{"compound": "3C-SiC", "system": "Sc(Si) center, net spin moment: 1 μB for charge 0, 0 μB for charge -1", "experimental value": "SiC (6H, P63mc): defect level above the valence band 0.24 eV (for Sc, acceptor), defect level above the valence band 0.55 eV (for Sc, acceptor, thermal ionisation energy, one of two values, Hall or admittance spectroscopy)", "method": "HSE06", "(0/-) thermodynamic transition level above the valence band edge [eV]": 0.55, "(0/-) thermodynamic transition level below the conduction band edge [eV]": 1.67}
{"compound": "zinc-blende CdTe", "space_group": "F-43m", "system": "C on Cd's site", "method": "DD-RSH-CAM", "remark": "spin-orbit coupling matters here, and is left out", "(2+/+) thermodynamic transition level above the valence band edge [eV]": 0.55, "(2+/+) thermodynamic transition level below the conduction band edge [eV]": 1.41, "(+/0) thermodynamic transition level above the valence band edge [eV]": 0.79, "(+/0) thermodynamic transition level below the conduction band edge [eV]": 1.17}
{"compound": "Mo-substitutional Pb in freestanding ML 2H-MoS2", "method": "rev-vdW-DF2", "remark": "the same atoms are lower as another defect; such values missed their lab check", "(+/0) thermodynamic transition level above the valence band edge [eV]": 0.08, "(+/0) thermodynamic transition level below the conduction band edge [eV]": 1.65, "(+1/0) transition level referenced to vacuum [eV]": -6.08, "(0/-) thermodynamic transition level above the valence band edge [eV]": 0.94, "(0/-) thermodynamic transition level below the conduction band edge [eV]": 0.79, "(0/-1) transition level referenced to vacuum [eV]": -5.22}
{"compound": "monoclinic HfO2", "system": "Nb(Hf)-N(O) complex, energetically preferred configuration in each charge state", "method": "DD-r2SCAN", "remark": "its two charges lie on unlike sites or axes; not checked against measurements", "(0/-) thermodynamic transition level above the valence band edge [eV]": 4.74, "rate of change with pressure of E_T − E_V for the (0/-1) level [meV/GPa]": 24, "shift per unit pressure of the (0/-1) trap depth measured from the conduction band edge, E_C − E_T [meV/GPa]": -16}
{"compound": "α-Al2O3", "system": "N(i) center, net spin moment: 0 μB for charge +3, 1 μB for charge +2", "method": "r²SCAN", "remark": "the same atoms are lower as another defect; this method missed its lab check", "(3+/2+) thermodynamic transition level above the valence band edge [eV]": 0.46, "(3+/2+) thermodynamic transition level below the conduction band edge [eV]": 6.69}
{"compound": "ordered Hf0.5Zr0.5O2", "space_group": "Cmmm", "system": "Se(O) center, occupying the 4j lattice site, whose first shell has 2 hafnium and 1 zirconium atoms at 2.10 Å on average", "method": "r2SCAN with HSE06 band edges", "remark": "an unsure finite-size correction; the host's gap may be too narrow", "(6+/4+) thermodynamic transition level above the valence band edge [eV]": 1.48, "(6+/4+) thermodynamic transition level below the conduction band edge [eV]": 3.82}
{"compound": "zircon-type HfSiO4", "system": "Ti(Hf)-Si(Hf) complex, energetically preferred configuration in each charge state", "method": "DD-r2SCAN", "remark": "not checked against measurements", "(+/0) thermodynamic transition level above the valence band edge [eV]": 1.53, "rate of change with pressure of E_T − E_V for the (+1/0) level [meV/GPa]": 11, "shift per unit pressure of the (+1/0) trap depth measured from the conduction band edge, E_C − E_T [meV/GPa]": 13}
{"compound": "monoclinic ZrO2", "space_group": "P21/c", "system": "Cd(Zr) center, net spin moment: 1 μB for charge +1, 0 μB for charge 0", "method": "HISS", "remark": "the same atoms are lower as another defect; the host itself traps this carrier about as well; this method missed its lab check", "(+/0) thermodynamic transition level above the valence band edge [eV]": 1.20, "(+/0) thermodynamic transition level below the conduction band edge [eV]": 4.94}
{"compound": "ordered Sc0.125Al0.875N", "space_group": "Cm", "system": "B(Sc) center, atomically ordered alloy", "method": "HSE06", "remark": "the host's gap may be too narrow", "(+/0) thermodynamic transition level above the valence band edge [eV]": 0.82, "(+/0) thermodynamic transition level below the conduction band edge [eV]": 4.53}
{"compound": "molybdenum interstitial in amorphous As2Se3", "system": "averaged over the lowest-energy site in each cell", "method": "r²SCAN", "remark": "not checked against measurements; a learned potential made the glass; the guest binds to a flaw of the glass in some cells; inside a band", "(5+/4+) thermodynamic transition level above the valence band edge [eV]": -0.52, "(4+/2+) thermodynamic transition level above the valence band edge [eV]": -0.34}
{"compound": "Al7BN8", "space_group": "Cm", "system": "Re(B) center, atomically ordered alloy", "method": "DD-RSH-CAM", "remark": "spin-orbit coupling matters here, and is left out; less sure for a partly filled d or f shell", "(+/0) thermodynamic transition level above the valence band edge [eV]": 3.41, "(+/0) thermodynamic transition level below the conduction band edge [eV]": 2.49, "(0/-) thermodynamic transition level above the valence band edge [eV]": 4.41, "(0/-) thermodynamic transition level below the conduction band edge [eV]": 1.48, "(-/2-) thermodynamic transition level above the valence band edge [eV]": 5.17, "(-/2-) thermodynamic transition level below the conduction band edge [eV]": 0.73}
{"compound": "cubic Sc2O3", "system": "Zr(Sc)-Mg(Sc) complex, energetically preferred configuration in each charge state", "method": "DD-r2SCAN", "remark": "the pair may not be bound; not checked against measurements", "(0/2-) thermodynamic transition level above the valence band edge [eV]": 6.05, "rate of change with pressure of E_T − E_V for the (0/-2) level [meV/GPa]": 17, "shift per unit pressure of the (0/-2) trap depth measured from the conduction band edge, E_C − E_T [meV/GPa]": -9}
{"compound": "wurtzite InN", "space_group": "P63mc", "system": "Ir on In's site", "method": "HSE06 + a hydrogenic model with r2SCAN's band mass", "remark": "an unsure finite-size correction; spin-orbit coupling matters here, and is left out; less sure for a partly filled d or f shell; this method missed its lab check", "(2+/+) thermodynamic transition level above the valence band edge [eV]": 0.66, "(2+/+) thermodynamic transition level below the conduction band edge [eV]": 0.02, "(+/0) thermodynamic transition level above the valence band edge [eV]": 0.68, "(+/0) thermodynamic transition level below the conduction band edge [eV]": 0.00}
{"compound": "diamond cubic Si", "system": "C(Si)-Au(Si) complex, energetically preferred configuration in each charge state", "method": "DD-r2SCAN", "remark": "the spin is unsure", "(0/-) thermodynamic transition level above the valence band edge [eV]": 0.57, "rate of change with pressure of E_T − E_V for the (0/-1) level [meV/GPa]": 2, "shift per unit pressure of the (0/-1) trap depth measured from the conduction band edge, E_C − E_T [meV/GPa]": -19}
{"compound": "rhombohedral YOF", "space_group": "R-3m", "system": "Ca(Y) center", "method": "HSE06", "remark": "the carriers may be the host's own; a charge may not be stable; the host's gap may be too narrow; not checked against measurements", "(2+/+) thermodynamic transition level above the valence band edge [eV]": 0.96, "(2+/+) thermodynamic transition level below the conduction band edge [eV]": 5.68}
{"compound": "w-AlN", "system": "Y(Al)-Si(Al) complex, energetically preferred configuration in each charge state", "method": "r²SCAN", "remark": "not checked against measurements", "(+/0) thermodynamic transition level above the valence band edge [eV]": 4.58, "rate of change with pressure of E_T − E_V for the (+1/0) level [meV/GPa]": 10, "shift per unit pressure of the (+1/0) trap depth measured from the conduction band edge, E_C − E_T [meV/GPa]": 32}
{"compound": "normal spinel Al2MgO4", "system": "Ti(Mg) center", "method": "r2SCAN with HSE06 band edges", "remark": "less sure for a partly filled d or f shell; the host's gap may be too narrow; this method missed its lab check", "(2+/+) thermodynamic transition level above the valence band edge [eV]": 3.92, "(2+/+) thermodynamic transition level below the conduction band edge [eV]": 3.27, "(+/0) thermodynamic transition level above the valence band edge [eV]": 5.41, "(+/0) thermodynamic transition level below the conduction band edge [eV]": 1.77}
{"compound": "cobalt interstitial in amorphous Si4O5N2", "system": "averaged over the lowest-energy site in each cell", "method": "r²SCAN", "remark": "not checked against measurements; a learned potential made the glass", "(2+/+) thermodynamic transition level above the valence band edge [eV]": 0.82}
{"compound": "rhombohedral LaAlO3", "space_group": "R-3c", "system": "Rh on La's site", "method": "r2SCAN with HSE06 band edges", "remark": "less sure for a partly filled d or f shell; r2SCAN misplaces the host's 4f levels; the host's gap may be too narrow", "(2+/0) thermodynamic transition level above the valence band edge [eV]": 0.94, "(2+/0) thermodynamic transition level below the conduction band edge [eV]": 4.38, "(0/-) thermodynamic transition level above the valence band edge [eV]": 2.65, "(0/-) thermodynamic transition level below the conduction band edge [eV]": 2.67, "(-/2-) thermodynamic transition level above the valence band edge [eV]": 3.19, "(-/2-) thermodynamic transition level below the conduction band edge [eV]": 2.13}
{"compound": "cubic ZnSe", "system": "Ar(i) center", "method": "r2SCAN with HSE06 band edges", "remark": "the carriers may be the host's own; a lower state may be missing; the host's gap may be too narrow", "(2+/0) thermodynamic transition level above the valence band edge [eV]": 0.61, "(2+/0) thermodynamic transition level below the conduction band edge [eV]": 1.81}
{"compound": "diamond (C)", "system": "Zr(C) center, net spin moment: 0 μB for charge 0, 1 μB for charge -1", "method": "HISS", "remark": "this method missed its lab check", "(0/-) thermodynamic transition level above the valence band edge [eV]": 5.34, "(0/-) thermodynamic transition level below the conduction band edge [eV]": 0.68}
{"compound": "YAG (Al5Y3O12)", "space_group": "Ia-3d", "system": "Cd(Al) center, Wyckoff 16a site, 6-fold coordinated by O, mean neighbour distance 1.92 Å", "method": "DD-RSH-CAM", "remark": "a lower state may be missing; a charge may not be stable; the host's gap may be too wide; this method missed its lab check", "(+/0) thermodynamic transition level above the valence band edge [eV]": 1.74, "(+/0) thermodynamic transition level below the conduction band edge [eV]": 6.34, "(0/-) thermodynamic transition level above the valence band edge [eV]": 1.87, "(0/-) thermodynamic transition level below the conduction band edge [eV]": 6.21}
{"compound": "α-quartz SiO2", "system": "V(Si)-Zr(Si) complex, net spin moment: 1 μB for charge -1, 0 μB for charge -2", "method": "HISS", "remark": "the same atoms are lower as another defect; it has rearranged away from the named sites; this method missed its lab check", "(-/2-) thermodynamic transition level above the valence band edge [eV]": 5.00, "(-/2-) thermodynamic transition level below the conduction band edge [eV]": 3.97}
{"compound": "zircon (ZrSiO4)", "system": "Au(i) center", "method": "HSE06", "remark": "a lower state may be missing; spin-orbit coupling matters here, and is left out; the carriers may be the host's own; less sure for a partly filled d or f shell; the host's gap may be too narrow; this method missed its lab check", "(3+/2+) thermodynamic transition level above the valence band edge [eV]": 1.24, "(3+/2+) thermodynamic transition level below the conduction band edge [eV]": 5.21, "(2+/+) thermodynamic transition level above the valence band edge [eV]": 1.65, "(2+/+) thermodynamic transition level below the conduction band edge [eV]": 4.81}
{"compound": "hexagonal La2O3", "space_group": "P-3m1", "system": "O(i) center, net spin moment: 1 μB for charge +1, 0 μB for charge 0", "method": "DD-r2SCAN", "remark": "one charge is never the lowest (negative U); the host itself traps this carrier about as well", "(+/0) thermodynamic transition level above the valence band edge [eV]": 0.93, "(+/0) thermodynamic transition level below the conduction band edge [eV]": 5.11}
{"compound": "PbZrO3", "space_group": "Pbam", "system": "F on O's site, on the 4g site with 2 Zr + 1 Pb neighbours at a mean 2.21 Å", "method": "r2SCAN with HSE06 band edges", "remark": "the carriers may be the host's own; the host's gap is unsure; the carriers probably lie mostly on the host's atoms; this method missed its lab check", "(+/-) thermodynamic transition level above the valence band edge [eV]": 3.56, "(+/-) thermodynamic transition level below the conduction band edge [eV]": 0.30}
{"compound": "B1 MgO", "system": "B(Mg) center, net spin moment: 1 μB for charge 0, 0 μB for charge -1", "method": "DD-r2SCAN", "(0/-) thermodynamic transition level above the valence band edge [eV]": 7.47, "(0/-) thermodynamic transition level below the conduction band edge [eV]": 1.15}
{"compound": "trigonal NbLiO3", "system": "Rh(Li) center", "method": "HSE06", "remark": "less sure for a partly filled d or f shell; a charge may not be stable; the host's gap is unsure", "(2+/+) thermodynamic transition level above the valence band edge [eV]": 3.81, "(2+/+) thermodynamic transition level below the conduction band edge [eV]": 1.32, "(+/0) thermodynamic transition level above the valence band edge [eV]": 3.81, "(+/0) thermodynamic transition level below the conduction band edge [eV]": 1.32}
{"compound": "quartz-type GeO2", "system": "Bi(Ge) center", "method": "r2SCAN with HSE06 band edges", "remark": "spin-orbit coupling matters here, and is left out; the host's gap may be too narrow; this method missed its lab check", "(+/0) thermodynamic transition level above the valence band edge [eV]": 2.32, "(+/0) thermodynamic transition level below the conduction band edge [eV]": 3.16, "(0/-) thermodynamic transition level above the valence band edge [eV]": 3.05, "(0/-) thermodynamic transition level below the conduction band edge [eV]": 2.43}
{"compound": "ordered Mg0.5Zn0.5Se", "space_group": "P-4m2", "system": "Cl(Se) center, atomically ordered alloy", "method": "r2SCAN+rVV10 with HSE06 band edges + a hydrogenic model with r2SCAN's band mass", "remark": "the host's gap may be too narrow; this method missed its lab check", "(+/0) thermodynamic transition level above the valence band edge [eV]": 2.90, "(+/0) thermodynamic transition level below the conduction band edge [eV]": 0.04}
{"compound": "ordered In0.5Al0.5P", "space_group": "P-4m2", "system": "Ti(i) center", "method": "r2SCAN with HSE06 band edges", "remark": "a lower state may be missing; less sure for a partly filled d or f shell; an unsure finite-size correction; a charge may not be stable", "(3+/2+) thermodynamic transition level above the valence band edge [eV]": 0.62, "(3+/2+) thermodynamic transition level below the conduction band edge [eV]": 1.65}
{"compound": "W adatom adsorbed above the outer Se atomic plane of free-standing monolayer Janus 2H-WSSe", "method": "dielectric-dependent range-separated hybrid r2SCAN", "remark": "the same atoms are lower as another defect; a charge is only barely stable; such values missed their lab check", "(0/-) thermodynamic transition level above the valence band edge [eV]": 2.66, "(0/-) thermodynamic transition level below the conduction band edge [eV]": 0.10, "(0/-1) transition level referenced to vacuum [eV]": -3.45}